A (110)-oriented surface of MoIr2Al [P4/mmm] (8.0 Å thin film) was studied in PET-OMAD-S (machine-learned potential), where its surface formation energy equals 2.9 J/m2.
Within GGA-PBEsol, SrAg5Se4 [Immm] is found to have a Debye temperature from elastic constants of 168.9 K.
Within SevenNet-l3i5 (machine-learned potential), Rb2OsF6 [Fm-3m] (remark: without LO-TO splitting) is found to have a highest optical phonon frequency at Γ of 601 cm^-1.
Within mBJ, YIn2GaAl3N7 [Cm] is found to have a me* of 0.31 m_0.
Within r2SCAN+SOC, a neutral Ga-on-Ag antisite defect (site 1 of 3) in La2Ag4ZnGa3 [P-4m2] (calculated in a cell of 30 atoms) is found to have an electronic density of states near the Fermi level (within about 0.4 eV) of 0.554 states/eV per atom.
Within r²SCAN, Sr2CaPd4Sb3 [C222] is found to have an electronic density of states near the Fermi level (within about 0.4 eV) of 0.428 states/eV per atom.
Within GGA-PBEsol, the (100) surface of HfTi2O [Cmmm] (4.6 Å film) is found to have an electronic density of states near the Fermi level (within about 0.2 eV) of 1.186 states/eV per atom.
Within HSE, D024 ZrPd3 is found to have a theoretical VBM–CBM gap of 0.0 eV.
The (110) surface of HfTi3Cu2 [P4mm] (6.3 Å film) was studied in vdW-DF3-opt1, where its electronic density of states near the Fermi level (within about 0.2 eV) equals 1.596 states/eV per atom.
A neutral Ca-on-Ba antisite defect in Ba4Sr4Ca5 [P-1] (26-site supercell, all Δμ = 0 relative to the elemental phases) was studied in r2SCAN+SOC (remark: doubtful: it includes the strain energy of another functional's geometry), where its formation energy equals 0.0 eV.
A (10-10)-oriented surface of Sr5Mg [P-62m] (12.1 Å thin film) was studied in BLYP (remark: doubtful), where its electronic density of states near the Fermi level (within about 0.2 eV) equals 0.577 states/eV per atom.
In2Te5 [C2/m] was studied in PET-OMAD-S+D3(BJ) (machine-learned potential), where its lowest zone-centre optic mode frequency (negative when imaginary) equals 35.67 cm^-1.
Within GGA-PBEsol, VPdS2 [P-6m2] is found to have an elastic tensor component C13 of 74.88 GPa, an elastic tensor component C33 of 504.7 GPa, an elastic tensor component C44 of 33.95 GPa, a VRH Poisson's ratio of 0.298, a longitudinal acoustic velocity (polycrystalline average) of 5.917 km/s and a transverse elastic wave velocity in the polycrystal of 3.171 km/s.
A (001)-oriented surface of Pd4Ag5 [I4/mmm] (6.0 Å thin film) was studied in PET-OMAD-S (machine-learned potential), where its surface formation energy equals 1.4 J/m2.
Within HSE, a slab model of the (001) surface of Ir2Rh (roughly 11 Å in thickness, outermost Rh sites occupied by Au) is found to have a theoretical VBM–CBM gap of 0.0 eV.
An atomically thin sheet of CuSe2Cl [P2_1/c] (layer count 2) was studied in r2SCAN+D3(BJ)-ATM, where its electron affinity equals 4.9 eV.